{"formula": "Sc4Co7Ge6", "sg": "Im-3m", "xc": "DFT (r2SCAN)", "calculated Eg [eV]": 0.00}
{"formula": "BeSiAs2", "sg": "Pmc21", "xc": "DD-RSH-CAM with spin-orbit coupling", "calculated Eg [eV]": 1.12}
{"formula": "Ga2Si2O7", "sg": "C2/m", "xc": "hybrid DFT (HSE06)", "calculated Eg [eV]": 5.74}
{"formula": "BaSi5PN9", "sg": "Cm", "xc": "DFT (r2SCAN)", "calculated Eg [eV]": 4.43}
{"formula": "Bi2W3O12", "sg": "C2/c", "xc": "hybrid DFT (HSE06)", "calculated Eg [eV]": 4.38}
{"formula": "Li2HgSiO4", "sg": "Pmn2_1", "xc": "evGW0", "calculated Eg [eV]": 4.05}
{"formula": "Ba3Ti2Ta2O12", "sg": "Pn-3m", "xc": "hybrid DFT (HSE06)", "calculated Eg [eV]": 3.39}
{"formula": "NaBiCd4O4(BO3)2", "sg": "Pnma", "xc": "hybrid DFT (HSE06)", "calculated Eg [eV]": 2.12}
{"formula": "LuCuZnSe3", "sg": "R3m", "xc": "DD-RSH-CAM with spin-orbit coupling", "calculated Eg [eV]": 2.14}
{"formula": "MgIn2SnSb4", "sg": "P-42m", "xc": "r²SCAN+rVV10", "calculated Eg [eV]": 0.00}
{"formula": "AlOF (aluminum oxyfluoride)", "sg": "Pnma", "xc": "DFT (r2SCAN)", "calculated Eg [eV]": 6.33}
{"formula": "KBaBi(BO3)2", "sg": "C2/m", "xc": "hybrid DFT (HSE06)", "calculated Eg [eV]": 4.27}
{"formula": "Sr2ThGe4O12", "sg": "P4/nbm", "xc": "hybrid DFT (HSE06)", "calculated Eg [eV]": 5.23}
{"formula": "Zr20Cd7Ga5N12", "sg": "P3m1", "xc": "DFT (r2SCAN)", "calculated Eg [eV]": 0.00}
{"formula": "antiperovskite Ca3BiN", "xc": "hybrid DFT (HSE06)", "calculated Eg [eV]": 1.05}
{"formula": "Tl2CdO2", "sg": "P63mc", "xc": "hybrid DFT (HSE06)", "calculated Eg [eV]": 1.16}
{"formula": "MgAl2Te4", "sg": "I-4", "case": "start: r²SCAN", "xc": "GW (G₀W₀@r²SCAN)", "calculated Eg [eV]": 3.54}
{"formula": "DyUO4", "sg": "I41/amd", "xc": "hybrid DFT (HSE06)", "remark": "4f levels left out", "calculated Eg [eV]": 2.61}
{"formula": "double perovskite La2MgSnO6", "xc": "hybrid DFT (HSE06)", "calculated Eg [eV]": 4.76}
{"formula": "K2Cd3Te4", "sg": "Pm", "xc": "G0W0 with spin-orbit coupling", "calculated Eg [eV]": 2.52, "measured": "K2Cd3Te4 (phase not stated): band gap = 2.26 eV"}
{"formula": "Cs2NiTe3", "sg": "Cmcm", "xc": "hybrid DFT (HSE06)", "calculated Eg [eV]": 1.24}
{"formula": "LiCuMgSiS4", "sg": "P2_1", "xc": "DFT (r2SCAN)", "calculated Eg [eV]": 2.70}
{"formula": "NaDyMgSe3", "sg": "P2_1/c", "xc": "hybrid DFT (HSE06)", "remark": "4f levels left out", "calculated Eg [eV]": 2.77}
{"formula": "ScSbTe3", "sg": "Pnma", "xc": "HSE06+D3", "calculated Eg [eV]": 1.07}
{"formula": "Cu12Zn6Ge5TeSe24", "sg": "C2", "xc": "hybrid DFT (HSE06)", "calculated Eg [eV]": 0.78}
{"formula": "NaSr2Ir6B6", "sg": "Fddd", "xc": "DFT (r2SCAN)", "calculated Eg [eV]": 0.00}
{"formula": "Ca5Si2Sb", "sg": "I4/mcm", "xc": "DFT (r2SCAN)", "calculated Eg [eV]": 0.00}
{"formula": "YPd2", "sg": "Fd-3m", "xc": "DFT (r2SCAN)", "calculated Eg [eV]": 0.00}
{"formula": "KYO2", "sg": "R-3m", "xc": "hybrid DFT (HSE06)", "calculated Eg [eV]": 5.62}
{"formula": "BaPtO3 (barium platinate)", "sg": "P6_3/mmc", "xc": "hybrid DFT (HSE06)", "calculated Eg [eV]": 3.48}
{"formula": "GaSn2Br5", "sg": "Cmcm", "xc": "hybrid DFT (HSE06)", "calculated Eg [eV]": 2.28}
{"formula": "CsY12Bi9Te6", "sg": "P-31m", "xc": "r²SCAN+rVV10", "calculated Eg [eV]": 0.00}